Task: estimate the HSE06 (partly with r2SCAN force constants) + T-matrix and Boltzmann transport result for a Fe-for-Zn substitution (Fe_Zn) in indium gallium zinc oxide in R3m (modeled as ordered, defect of charge +2 with 4 unpaired spins, ignoring phonon scattering by free carriers, mean over all directions) (remark: the same calculation in r2SCAN missed its lab check on dopants that give free carriers; the defect's scattering is probably a little low; leaves out scattering by the defect's spin or reorientation; the real, disordered material conducts heat much less well).
Answer: threshold defect concentration (lowering the lattice thermal conductivity at 300 K by 10%) 4.2e+19 cm⁻³ and threshold defect concentration (lowering the lattice thermal conductivity at 300 K by 50%) 8.6e+20 cm⁻³

Task: estimate the r2SCAN + T-matrix and Boltzmann transport result for a Nb-for-Al substitution (Nb_Al) in corundum (alumina) (charge state +2, free-carrier scattering neglected, directionally averaged) (remark: this method missed its lab check on dopants that give free carriers; the defect's scattering is probably a little low; may not be converged in the phonon mesh).
Answer: threshold defect concentration (lowering the lattice thermal conductivity at 300 K by 10%) 2e+19 cm⁻³ and threshold defect concentration (lowering the lattice thermal conductivity at 300 K by 50%) 3.6e+20 cm⁻³

Task: estimate the HSE06 (partly with r2SCAN force constants) + T-matrix and Boltzmann transport result for the Zn interstitial (Zn_i) in c-silicon (electrically neutral) (remark: the same calculation in r2SCAN missed its lab check; from a small supercell, whose images affect the defect strongly).
Answer: threshold defect concentration (lowering the lattice thermal conductivity at 300 K by 10%) 3.5e+18 cm⁻³ and threshold defect concentration (lowering the lattice thermal conductivity at 300 K by 50%) 7.8e+19 cm⁻³

Q: What does PBEsol (partly with r2SCAN force constants) + T-matrix and Boltzmann transport give for a Se-for-N substitution (Se_N) in wurtzite aluminum nitride in P63mc (charge state -1, free-carrier scattering neglected, directionally averaged) (remark: the same calculation in r2SCAN missed its lab check on dopants that give free carriers; the defect's scattering is probably a little low)?
A: The threshold defect concentration (lowering the lattice thermal conductivity at 300 K by 10%) is 2.4e+18 cm⁻³ and the threshold defect concentration (lowering the lattice thermal conductivity at 300 K by 50%) is 3.7e+19 cm⁻³.

Task: estimate the r2SCAN + T-matrix and Boltzmann transport result for a P-for-O substitution (P_O) in rutile tin dioxide in P42/mnm (charge state +5, off-site P (interstitial–vacancy-like), free-carrier scattering neglected, directionally averaged) (remark: this method missed its lab check on dopants that give free carriers; the defect's scattering is probably a little low; its structure depends on the supercell's size).
Answer: threshold defect concentration (lowering the lattice thermal conductivity at 300 K by 10%) 4.1e+18 cm⁻³ and threshold defect concentration (lowering the lattice thermal conductivity at 300 K by 50%) 5.5e+19 cm⁻³

Q: What does HSE06 (partly with r2SCAN force constants) + T-matrix and Boltzmann transport give for a S-for-O substitution (S_O) in monoclinic gallium oxide (threefold-coordinated O site (two octahedral Ga neighbors), neutral charge state, directionally averaged) (remark: the same calculation in r2SCAN missed its lab check)?
A: The threshold defect concentration (lowering the lattice thermal conductivity at 300 K by 10%) is 1.6e+20 cm⁻³.

Task: estimate the r2SCAN + T-matrix and Boltzmann transport result for an In-for-C substitution (In_C) in 4H-silicon carbide (4H structure, defect on C_h with net charge +2 and 3 unpaired electrons, carrier scattering not included, mean over crystal directions) (remark: this method missed its lab check on dopants that give free carriers; the defect's scattering is probably a little low; leaves out scattering by the defect's spin or reorientation).
Answer: threshold defect concentration (lowering the lattice thermal conductivity at 300 K by 10%) 2.7e+18 cm⁻³ and threshold defect concentration (lowering the lattice thermal conductivity at 300 K by 50%) 4e+19 cm⁻³

Task: estimate the PBEsol (partly with r2SCAN force constants) + T-matrix and Boltzmann transport result for the H interstitial (H_i) in zinc blende indium arsenide (charge state +1, free-carrier scattering neglected) (remark: the same calculation in r2SCAN missed its lab check on dopants that give free carriers; the defect's scattering is probably a little low; the host's gap nearly or wholly closes in this functional; rough, as an atom is too loosely held to be harmonic).
Answer: threshold defect concentration (lowering the lattice thermal conductivity at 300 K by 10%) 4.5e+18 cm⁻³ and threshold defect concentration (lowering the lattice thermal conductivity at 300 K by 50%) 9.6e+19 cm⁻³

Q: What does r2SCAN + T-matrix and Boltzmann transport give for a La-for-Al substitution (La_Al) in zinc blende aluminum arsenide (electrically neutral) (remark: this method missed its lab check)?
A: The threshold defect concentration (lowering the lattice thermal conductivity at 300 K by 10%) is 1.7e+18 cm⁻³ and the threshold defect concentration (lowering the lattice thermal conductivity at 300 K by 50%) is 2.5e+19 cm⁻³.

Task: estimate the r2SCAN + T-matrix and Boltzmann transport result for an Al-for-B substitution (Al_B) in cubic boron nitride (electrically neutral) (remark: this method missed its lab check).
Answer: threshold defect concentration (lowering the lattice thermal conductivity at 300 K by 10%) 6.1e+18 cm⁻³ and threshold defect concentration (lowering the lattice thermal conductivity at 300 K by 50%) 1.3e+20 cm⁻³

Task: estimate the r2SCAN + T-matrix and Boltzmann transport result for a Se-for-As substitution (Se_As) in zinc blende gallium arsenide in F-43m (charge state +1, free-carrier scattering neglected) (remark: this method missed its lab check on dopants that give free carriers; the defect's scattering is probably a little low).
Answer: threshold defect concentration (lowering the lattice thermal conductivity at 300 K by 10%) 9.9e+19 cm⁻³

Q: What does PBEsol (partly with r2SCAN force constants) + T-matrix and Boltzmann transport give for a substitutional Pt dopant (Pt_C) in carbon in Fd-3m (charge state +2, free-carrier scattering neglected) (remark: the same calculation in r2SCAN missed its lab check on dopants that give free carriers; from a small supercell, whose images affect the defect strongly)?
A: The threshold defect concentration (lowering the lattice thermal conductivity at 300 K by 10%) is 1.4e+18 cm⁻³ and the threshold defect concentration (lowering the lattice thermal conductivity at 300 K by 50%) is 2e+19 cm⁻³.

Task: estimate the HSE06 (partly with r2SCAN force constants) + T-matrix and Boltzmann transport result for Fe on Ga's site in wurtzite GaN in P63mc (charge +1, 4 unpaired electrons, no free-carrier scattering, averaged over directions) (remark: the same calculation in r2SCAN missed its lab check on dopants that give free carriers; the defect's scattering is probably a little low; leaves out scattering by the defect's spin or reorientation; from a small supercell, whose images affect the defect strongly).
Answer: threshold defect concentration (lowering the lattice thermal conductivity at 300 K by 10%) 1.6e+19 cm⁻³ and threshold defect concentration (lowering the lattice thermal conductivity at 300 K by 50%) 2.1e+20 cm⁻³

Q: What does PBEsol (partly with r2SCAN force constants) + T-matrix and Boltzmann transport give for a Fe-for-In substitution (Fe_In) in bixbyite indium oxide in Ia-3 (neutral defect with 5 unpaired electrons at the In(S6) site) (remark: the same calculation in r2SCAN missed its lab check; leaves out scattering by the defect's spin or reorientation)?
A: The threshold defect concentration (lowering the lattice thermal conductivity at 300 K by 10%) is 4e+20 cm⁻³.

Q: What does HSE06 (partly with r2SCAN force constants) + T-matrix and Boltzmann transport give for a Ge-for-Mg substitution (Ge_Mg) in rock salt magnesium oxide (charge state +2, free-carrier scattering neglected) (remark: the same calculation in r2SCAN missed its lab check on dopants that give free carriers; the defect's scattering is probably a little low)?
A: The threshold defect concentration (lowering the lattice thermal conductivity at 300 K by 10%) is 3.7e+19 cm⁻³ and the threshold defect concentration (lowering the lattice thermal conductivity at 300 K by 50%) is 5.6e+20 cm⁻³.

Q: What does r2SCAN + T-matrix and Boltzmann transport give for a Cl-for-O substitution (Cl_O) in rutile germanium dioxide in P42/mnm (charge state +1, free-carrier scattering neglected, directionally averaged) (remark: this method missed its lab check on dopants that give free carriers; the defect's scattering is probably a little low; rough, as an atom is too loosely held to be harmonic)?
A: The threshold defect concentration (lowering the lattice thermal conductivity at 300 K by 10%) is 3.6e+19 cm⁻³ and the threshold defect concentration (lowering the lattice thermal conductivity at 300 K by 50%) is 6.3e+20 cm⁻³.